DFT results

reaction Co(acac)3* → Co(CH3C(O)CHC(CH2)O)(acac)2* + H* on Co/Si-terminated CoSi(100) precovered with 2.6 CH3 per nm², 1.56 nm² cell, acac: acetylacetonate by harmonic transition-state theory on r2SCAN+rVV10//rev-vdW-DF2 (remark: the same calculation in rev-vdW-DF2 missed its lab check on clean surfaces' barriers; the slab's lower magnetic state isn't used; may be too fast, as any rise to the separated fragments isn't counted) => log10 k_f(200 °C) in s⁻¹ 7.2, log10 k_f(300 °C) in s⁻¹ 8.1, log10 k_f(400 °C) in s⁻¹ 8.7
AlI4(ads) → AlI3(ads) + I(ads) on Al/Cu-terminated θ-CuAl2(101) by harmonic transition-state theory on optB88-vdW//rev-vdW-DF2 (remark: the same calculation in rev-vdW-DF2 missed its lab check on barriers) => log10 k_f(200 °C) in s⁻¹ 8.9, log10 k_f(300 °C) in s⁻¹ 9.5, log10 k_f(400 °C) in s⁻¹ 10.0, log10 of the site-normalized backward rate constant in s⁻¹ at unit coverages, 300 °C 1.7
elementary step *CH3CH(CH3)NCHCH3 → *CH3CH(CH3)NCCH3 + *H on the Ni/Si-terminated (010) facet of NiSi in the cell setting with b < a < c by harmonic transition-state theory on r2SCAN+rVV10//rev-vdW-DF2 (remark: the same calculation in rev-vdW-DF2 missed its lab check on barriers) => log10 k_f(200 °C) in s⁻¹ 6.7, log10 k_f(300 °C) in s⁻¹ 7.9, log10 k_f(400 °C) in s⁻¹ 8.7, log10 of the site-normalized backward rate constant in s⁻¹ at unit coverages, 300 °C 5.7, log10 of the reactive sticking coefficient at 300 °C 0.0
the reaction MoBr3* → MoBr2* + Br* on Si-terminated Mo5Si3(110) by harmonic transition-state theory on rev-vdW-DF2 (remark: this method missed its lab check on barriers) => log10 k_f(200 °C) in s⁻¹ 7.3, log10 k_f(300 °C) in s⁻¹ 8.1, log10 k_f(400 °C) in s⁻¹ 8.7, log10 of the site-normalized backward rate constant in s⁻¹ at unit coverages, 300 °C 5.4
HCHO* → HCO* + H* on Mo(110) precovered with 10.7 F/nm², slab cell with a surface area of 1.12 nm² by harmonic transition-state theory on optB88-vdW//rev-vdW-DF2 (remark: the same calculation in rev-vdW-DF2 missed its lab check on clean surfaces' barriers; the layer rearranges into a higher form than its reference, and a lower one may exist; the layer has a lower arrangement that the search missed) => log10 k_f(200 °C) in s⁻¹ 9.2, log10 k_f(300 °C) in s⁻¹ 9.9, log10 k_f(400 °C) in s⁻¹ 10.4, log10 of the site-normalized backward rate constant in s⁻¹ at unit coverages, 300 °C 5.1
SiBr3CH3* dissociating to SiBr3* + CH3* on Mo/Si-terminated tetragonal MoSi2 (110) by harmonic transition-state theory on rev-vdW-DF2 (remark: this method missed its lab check on barriers) => log10 k_f(200 °C) in s⁻¹ -3.9, log10 k_f(300 °C) in s⁻¹ -0.9, log10 k_f(400 °C) in s⁻¹ 1.2, log10 of the site-normalized backward rate constant in s⁻¹ at unit coverages, 300 °C 2.8, log10 of the reactive sticking coefficient at 300 °C 0.0
the reaction Al(CH2CHCH2)(N(CH3)2)2* → Al(N(CH3)2)2* + CH2CHCH2* on Al-terminated Ni2Al3(10-11) by harmonic transition-state theory on r2SCAN+rVV10//rev-vdW-DF2 (remark: the same calculation in rev-vdW-DF2 missed its lab check on barriers; the barrier may be too low, as DFT didn't follow the whole path; the barrier may be far too high, as the path may not begin at the reactant's lowest pose) => log10 k_f(200 °C) in s⁻¹ 6.1, log10 k_f(300 °C) in s⁻¹ 7.5, log10 k_f(400 °C) in s⁻¹ 8.5, log10 of the site-normalized backward rate constant in s⁻¹ at unit coverages, 300 °C 4.1, log10 of the reactive sticking coefficient at 300 °C 0.0
the reaction CHCHCHCHCCH* + O* → CHCHCCHCCH* + OH* on Ir(100) by harmonic transition-state theory on optB88-vdW//rev-vdW-DF2 (remark: the same calculation in rev-vdW-DF2 missed its lab check on barriers) => log10 of the site-normalized forward rate constant in s⁻¹ at unit coverages, 200 °C -0.3, log10 of the site-normalized forward rate constant in s⁻¹ at unit coverages, 300 °C 2.0, log10 of the site-normalized forward rate constant in s⁻¹ at unit coverages, 400 °C 3.6, log10 of the site-normalized backward rate constant in s⁻¹ at unit coverages, 300 °C 1.0
the reaction RuF4* → RuF3* + F* on Al-terminated RuAl(100) precovered with 7.4 C per nm², 1.07 nm² cell by harmonic transition-state theory on rev-vdW-DF2 (remark: this method missed its lab check on clean surfaces' barriers; the surface itself rearranges; the layer rearranges into a lower form than its reference; the layer has a lower arrangement that the search missed; counts from the reactant's rearranged layer; the search may have missed a lower arrangement of the layer; further bonds break past the saddle) => log10 k_f(200 °C) in s⁻¹ 9.7, log10 k_f(300 °C) in s⁻¹ 10.3, log10 k_f(400 °C) in s⁻¹ 10.8
reaction N2H4* → 2 NH2* on Ru(0001) precovered with 2.9 tmm per nm², 1.02 nm² cell, tmm: trimethylenemethane by harmonic transition-state theory on rev-vdW-DF2 (remark: this method missed its lab check on clean surfaces' barriers) => log10 k_f(200 °C) in s⁻¹ 10.1, log10 k_f(300 °C) in s⁻¹ 10.7, log10 k_f(400 °C) in s⁻¹ 11.1, log10 of the site-normalized backward rate constant in s⁻¹ at unit coverages, 300 °C -6.2
SiH2I2* → SiH2I* + I* on Ru/Si-terminated CsCl-type RuSi(110) with 5.1 I/nm² preadsorbed, slab cell with a surface area of 0.97 nm² by harmonic transition-state theory on rev-vdW-DF2 (remark: this method missed its lab check on clean surfaces' barriers; the barrier may be too low, as DFT didn't follow the whole path) => log10 k_f(200 °C) in s⁻¹ 5.6, log10 k_f(300 °C) in s⁻¹ 6.7, log10 k_f(400 °C) in s⁻¹ 7.6, log10 of the site-normalized backward rate constant in s⁻¹ at unit coverages, 300 °C 3.2, log₁₀ of the reaction probability per gas-surface collision at 300 °C, without blocking by the layer -6.3
the reaction Zn(C2H5)(acac)* → Zn(C2H5)* + acac* on Co(0001), acac: acetylacetonate by harmonic transition-state theory on optB88-vdW//rev-vdW-DF2 (remark: the same calculation in rev-vdW-DF2 missed its lab check on barriers; a bond is so stretched that an adsorbate may be little more than its pieces; the path may not begin at the reactant's pose; no saddle, as the path falls straight to the products) => log10 k_f(200 °C) in s⁻¹ 12.8, log10 k_f(300 °C) in s⁻¹ 12.7, log10 k_f(400 °C) in s⁻¹ 12.6
Al(CH3)3(ads) → Al(CH3)2(ads) + CH3(ads) on Cl-covered Rh(211), initial Cl coverage 5.6 atoms nm⁻², slab cell with a surface area of 1.07 nm² by harmonic transition-state theory on RPBE//rev-vdW-DF2 (remark: a bond is so stretched that an adsorbate may be little more than its pieces; an adsorbed state may be short-lived; it may split as it lands; the saddle has no imaginary mode on a rigid slab; the layer rearranges into a higher form than its reference, and a lower one may exist; may be too fast, as any rise to the separated fragments isn't counted; the reactant is unbound in this method, so this means little) => log10 k_f(200 °C) in s⁻¹ 11.8, log10 k_f(300 °C) in s⁻¹ 12.0, log10 k_f(400 °C) in s⁻¹ 12.1
dissociation of adsorbed CH3C(CH2)O into adsorbed CH3C(CH)O and H on W(110) by harmonic transition-state theory on r2SCAN+rVV10//rev-vdW-DF2 (remark: the same calculation in rev-vdW-DF2 missed its lab check on barriers) => log10 k_f(200 °C) in s⁻¹ 9.8, log10 k_f(300 °C) in s⁻¹ 10.4, log10 k_f(400 °C) in s⁻¹ 10.8, log10 of the site-normalized backward rate constant in s⁻¹ at unit coverages, 300 °C 2.9
the reaction Si2H6* → 2 SiH3* on Si-terminated NbSi2(10-12) precovered with 7.8 CH3O per nm², 1.53 nm² cell by harmonic transition-state theory on optB88-vdW//rev-vdW-DF2 (remark: the same calculation in rev-vdW-DF2 missed its lab check on clean surfaces' barriers; the surface itself rearranges; an adsorbed state may be short-lived; it may split as it lands; the barrier may be too low, as DFT didn't follow the whole path) => log10 k_f(200 °C) in s⁻¹ -19.3, log10 k_f(300 °C) in s⁻¹ -14.1, log10 k_f(400 °C) in s⁻¹ -10.4
the reaction Cu(P(CH3)3)(Cp)* → Cu(Cp)* + P(CH3)3* on Al/Cu-terminated η2-CuAl(001) (axes b < c < a) by harmonic transition-state theory on rev-vdW-DF2 (remark: this method missed its lab check on barriers) => log10 k_f(200 °C) in s⁻¹ 11.2, log10 k_f(300 °C) in s⁻¹ 11.4, log10 k_f(400 °C) in s⁻¹ 11.6, log10 of the site-normalized backward rate constant in s⁻¹ at unit coverages, 300 °C 5.9, log10 of the reactive sticking coefficient at 300 °C 0.0
reaction Ta(NH2)(Cp)* + H* → Ta(NH2)* + CpH* on N-terminated ε-TaN(10-11) by harmonic transition-state theory on r2SCAN+rVV10//rev-vdW-DF2 (remark: the same calculation in rev-vdW-DF2 missed its lab check on barriers; the surface itself rearranges; a much lower path may exist; the path's real top is probably higher; only an estimate, as no saddle converged) => log10 of the site-normalized forward rate constant in s⁻¹ at unit coverages, 200 °C -25.3, log10 of the site-normalized forward rate constant in s⁻¹ at unit coverages, 300 °C -18.5, log10 of the site-normalized forward rate constant in s⁻¹ at unit coverages, 400 °C -13.7, log10 of the site-normalized backward rate constant in s⁻¹ at unit coverages, 300 °C -5.2
reaction AlCpI2* → AlI2* + (Cp)* on Al-terminated D023-ZrAl3(110) by harmonic transition-state theory on r2SCAN+rVV10//rev-vdW-DF2 (remark: the same calculation in rev-vdW-DF2 missed its lab check on barriers) => log10 k_f(200 °C) in s⁻¹ 8.1, log10 k_f(300 °C) in s⁻¹ 8.9, log10 k_f(400 °C) in s⁻¹ 9.4, log10 of the site-normalized backward rate constant in s⁻¹ at unit coverages, 300 °C 7.3, log10 of the reactive sticking coefficient at 300 °C 0.0
the reaction CH3CH(CH3)NH2* → CH3CH(CH2)NH2* + H* on Al-terminated NiAl(100) by harmonic transition-state theory on optB88-vdW//rev-vdW-DF2 (remark: the same calculation in rev-vdW-DF2 missed its lab check on barriers) => log10 k_f(200 °C) in s⁻¹ 2.5, log10 k_f(300 °C) in s⁻¹ 4.1, log10 k_f(400 °C) in s⁻¹ 5.3, log10 of the site-normalized backward rate constant in s⁻¹ at unit coverages, 300 °C -3.4, log10 of the reactive sticking coefficient at 300 °C -0.2
rearrangement of Hf(NH)Br3* into Hf(HBr)NBr2* on the Hf/N termination of HfN(100) by harmonic transition-state theory on optB88-vdW//rev-vdW-DF2 (remark: the same calculation in rev-vdW-DF2 missed its lab check on barriers) => log10 k_f(200 °C) in s⁻¹ -20.3, log10 k_f(300 °C) in s⁻¹ -14.3, log10 k_f(400 °C) in s⁻¹ -10.1, log10(k_−1/s⁻¹), reverse step, T = 300 °C 11.7
dissociation of adsorbed CH3CH(CH2)OH into adsorbed CH3C(CH2)OH and H on Pt(111) by harmonic transition-state theory on optB88-vdW//rev-vdW-DF2 (remark: the same calculation in rev-vdW-DF2 missed its lab check on barriers) => log10 k_f(200 °C) in s⁻¹ 11.0, log10 k_f(300 °C) in s⁻¹ 11.5, log10 k_f(400 °C) in s⁻¹ 11.8, log10 of the site-normalized backward rate constant in s⁻¹ at unit coverages, 300 °C 7.5
surface step Si2H6* + Cl* → SiH3SiH2* + HCl* on the Si-terminated Mo3Si(110) surface carrying 8.9 preadsorbed Cl per nm², slab cell with a surface area of 1.35 nm² by harmonic transition-state theory on RPBE//rev-vdW-DF2 (remark: an adsorbed state may be short-lived; the layer rearranges into a higher form than its reference, and a lower one may exist; the barrier may be too high, as the path starts above the reactants' lowest state; the surface itself rearranges) => log10 of the site-normalized forward rate constant in s⁻¹ at unit coverages, 200 °C -16.4, log10 of the site-normalized forward rate constant in s⁻¹ at unit coverages, 300 °C -11.7, log10 of the site-normalized forward rate constant in s⁻¹ at unit coverages, 400 °C -8.4
SiFI2* → SiFI* + I* on Co/Si-terminated CoSi2(110) by harmonic transition-state theory on RPBE//rev-vdW-DF2 => log10 k_f(200 °C) in s⁻¹ 12.1, log10 k_f(300 °C) in s⁻¹ 12.2, log10 k_f(400 °C) in s⁻¹ 12.2, log10 of the site-normalized backward rate constant in s⁻¹ at unit coverages, 300 °C 10.3
the reaction SiClOCH(CH3)2* → CH3CH(CH3)O* + SiCl* on Si/Ti-terminated Ti5Si3(0001) by harmonic transition-state theory on rev-vdW-DF2 (remark: this method missed its lab check on barriers; the program warned about an electronic state; the barrier may be too low, as DFT didn't follow the whole path) => log10 k_f(200 °C) in s⁻¹ 7.2, log10 k_f(300 °C) in s⁻¹ 8.3, log10 k_f(400 °C) in s⁻¹ 9.0, log10 of the site-normalized backward rate constant in s⁻¹ at unit coverages, 300 °C 1.8